First-principles data

When interstitial hydrogen near the interface between amorphous Y2O3 and the underlying amorphous SiO2 (located 5.6 Å inside the amorphous Y2O3 layer from interface 2, coordinated by 1 O + 1 Y at charge +1 and by 4 Y at charge -2) is calculated with TASK (remark: one site in one model; a metastable level in HSE06; the glass itself may hold the carrier; the H stays a proton, with its electrons on the stack's own atoms; its depth differs with its charge; the same calculation in HSE06 missed its lab check), the 0/-1 CTL referenced to the VBM of amorphous Y2O3 is 0.89 eV.